First-principles data

When InNbWN4 (P3) is calculated with r2SCAN meta-GGA (remark: the magnetic order is undecided), the largest atomic magnetic moment is 0.10 μ_B, the volume magnetization μ0M is 0.00 T, the absolute value of the spin polarization at EF is 1 % and the E(lowest non-FM order) − E(FM) is 1 meV per magnetic atom. When Fe2CoNi(111) (Fm-3m) is calculated with r2SCAN meta-GGA, the surface formation energy is 2.5 J m⁻². When Cs3Mn3InAsF9 (I-42m) is calculated with HSE06 hybrid DFT, the mean altermagnetic spin-splitting energy calculated with the HSE06 hybrid functional is 0.137 eV. We ran PBEsol+DMFT at 600 K, paramagnetic on SrV4O10 (P-1) and found that its maximum instantaneous local moment along a single axis (DMFT) is 1.60 μ_B, its maximum persistent local magnetic moment along one axis in the paramagnetic state (DMFT) is 0.94 μ_B and its PM-phase electronic gap within DMFT is 0.7 eV.